Simulation summary

At the DFT (PBEsol) level, Pd3RuSc4(110) [P4/mmm] (11.3 Å film) shows a specific surface energy of 1.58 J m-2.

At the BEEF-vdW level, the (010) surface of InAlSe2 [Cc] (4.3 Å film) shows an E_vac − E_VBM of 5.25 eV.

At the DFT (r2SCAN) level, Be4Sn4P6BiSb [P1] shows a V/N of 22.0 Å³ per atom.

According to DFT (r2SCAN), K at the Cs position (KCs) (8-fold site) in CdCs3H5 [I4/mcm] (1 in 24) has a length of lattice vector a of 8.347 Å, a c lattice constant of 12.66 Å, an average distance from the dopant site to its 8 nearest neighbors of 3.072 Å and a lattice volume change on a per-atom basis of -1.022 %.

According to MS0, the (100) surface of TaIrO4 [C2/m] (17.8 Å film) (remark: doubtful: it includes the strain energy of another functional's geometry) has a specific surface energy of 1.62 J m-2.

According to DFT (r2SCAN), Al substituting for Sn in Ba5Ga5Sn [P-6m2] (1 in 4) has a near-Fermi-level density of states (DOS, window half-width ≈ 0.4 eV) of 0.423 states/eV per atom.

According to vdW-DF2, ZnCaBa4(110) [P4/mmm] (8.7 Å film) (remark: doubtful: it includes the strain energy of another functional's geometry) has a specific surface energy of 0.31 J m-2.

According to PBEsol+DMFT, Ge at the Ga position (GeGa) in Ga2Fe6B [P31m] (1 in 6) has a maximum dynamically screened moment of a d shell in the paramagnetic state of 1.838 μB and a largest instantaneous d-shell magnetic moment of 2.335 μB.

According to SevenNet-l3i5 (machine-learned potential), the (110) surface of IrNiO4 [I41md] (4.4 Å film) has a specific surface energy of 0.94 J m-2.

According to hybrid DFT (HSE06), MgCaRb2Sb2 [P-4m2] has a theoretical maximum bandgap in the neighbourhood of the Fermi energy of 1.781 eV and a theoretical HOMO-LUMO gap of 1.781 eV.

At the PET-OMat-S (machine-learned potential) level, a neutral Al vacancy (next to 6 Al and 8 Co) in IrCo4Al5 [Cmmm] (40-atom cell, from the pure elements) shows an E_f of 3.13 eV.

According to r2SCAN+SOC, a neutral He interstitial in Ti5TaN6 [C2/m] (36-atom cell) has a near-Fermi-level density of states (DOS, window half-width ≈ 0.4 eV) of 0.411 states/eV per atom.

At the DFT (r2SCAN) level, Ga substituting for B in NiB [C2/c] (1 in 16) shows a length of lattice vector a of 4.203 Å, a cell parameter along the b axis of 4.201 Å, a c lattice constant of 7.752 Å, an average distance from the dopant site to its 2 nearest neighbors of 2.089 Å and a lattice volume change on a per-atom basis of 4.069 %.

According to SevenNet-0 (machine-learned potential), CrThS3 [Pnma] (remark: not the ground state) has a heat of formation of -1.44 eV atom⁻¹.

At the DFT (PBEsol) level, Pb4SSeTe2 [Pmmm] shows a V/N of 30.5 Å³ per atom.

According to OFR2, Bi at the Ge position (BiGe) (site 10 of 12) in SnGe3 [Cm] (1 in 36) (remark: doubtful: it includes the strain energy of another functional's geometry) has a substitution energy E_sub of 0.83 eV.

At the r2SCAN+SOC level, GaInYLa [P4mm] shows a near-Fermi-level density of states (DOS, window half-width ≈ 0.2 eV) of 0.562 states/eV per atom and a mean carrier speed at the Fermi energy of 4.070 10⁵ m/s.

According to OFR2, 6R-tantalum disulphide [R3m] has a near-Fermi-level density of states (DOS, window half-width ≈ 0.4 eV) of 0.522 states/eV per atom.

At the DFT (r2SCAN) level, Al2Pt2MgCa [P-3m1] shows a heat of formation of -0.96 eV atom⁻¹.

At the DFT (r2SCAN) level, a neutral Ga antisite on the Cu site (GaCu) (next to 8 Cu and 4 Ga) in Ga2Cu5Au [I4/mmm] (32-atom cell, from the pure elements) shows an E_f of 0.02 eV.

At the hybrid DFT (HSE06) level, Au2MgCaBa [I-4m2] shows a near-Fermi-level density of states (DOS, window half-width ≈ 0.4 eV) of 0.524 states/eV per atom.

According to LDA+U, a neutral Cu monovacancy (VCu) in PtCuCaO4 [Imma] (28-atom cell) has a net magnetic moment of the simulation cell (spin only) of 1.066 μB and a largest on-site spin moment of 0.590 μB.

According to SOGGA, Bi at the Ba position (BiBa) (8-fold site) in monoclinic dibarium titanate (1 in 8) has a theoretical maximum bandgap in the neighbourhood of the Fermi energy of 2.029 eV and a theoretical HOMO-LUMO gap of 0.675 eV.

At the PET-OMat-S (machine-learned potential) level, the (110) surface of FeCo3Ga2 [P4/mmm] (8.0 Å film) shows a specific surface energy of 1.68 J m-2.